CaIrCoSi<sub>2</sub> (calcium iridium cobalt silicide) (F222, no. 22), chemically ordered, F222 | PBEsol | ΔE<sub>f</sub>: -0.8 eV atom⁻¹